Task: estimate the HSE06 ΔSCF on r²SCAN geometries result for an O atom (neighbours Ga at 1.90 Å (which has 4 O), Ga at 1.91 Å (4 O), Zn at 2.11 Å (5 O), In at 2.27 Å (5 O)) in amorphous InGaZnO4 (cooled at 270 K/ps) (defect-free, quenched sample 7) (remark: not checked against measurements; a learned potential made the glass).
Answer: ΔBE(O 1s) relative to the O mean in the defect-free film 0.47 eV

Task: estimate the LAK ΔSCF on r²SCAN geometries result for an O atom (of a hydroxyl; neighbours In at 2.19 Å (which has 5 O), In at 2.24 Å (6 O), In at 2.32 Å (3 O); H at 1.008 Å; 1.01 Å from the defect) at interstitial H (charge -1; as a hydroxyl; nearest metals In at 2.4 Å, In at 2.6 Å, In at 2.6 Å, In at 2.9 Å and In at 3.0 Å) in amorphous oxide of In and Zn in the atomic ratio 5:1 (remark: a learned potential made the glass; it may ionize in a larger cell; metals trap two of the electrons, and in HSE06 such forms are almost never as stable as charge +1; includes a lasting rearrangement of the glass; without the cell's charged background, about 0.2 eV higher per unit of positive charge).
Answer: ΔBE(O 1s) relative to the O mean in the defect-free film 1.52 eV